compound; symmetry; theory; directionally averaged hole effective mass (harmonic mean) [m_0]
monoclinic C3H3BrN2S3; No. 11; LDA; 1.737